Simulation summary

Within r2SCAN+rVV10, a shorted metal-ferroelectric-metal structure of Pca2_1 Hf₀.₅Zr₀.₅O₂(001) with W(110) as top and bottom electrodes (8 cation planes thick, ordered alloy, bcc W strained to fit the film, abrupt single-domain model, polarization counted from cubic fluorite, with 1/2 O added for each outermost cation at its top interface, polarized toward the top interface, at the interface that the polarization points away from) (remark: not checked against measurements) is found to have an areal density of contacts from the film's O to the electrode's W of 18.9 per nm², a shortest length of contacts from the film's O to the electrode's W of 2.07 Å, a mean length of contacts from the film's O to the electrode's W of 2.18 Å, an areal density of contacts from the film's Hf to the electrode's W of 15.1 per nm², a shortest length of contacts from the film's Hf to the electrode's W of 2.94 Å and a mean length of contacts from the film's Hf to the electrode's W of 3.51 Å.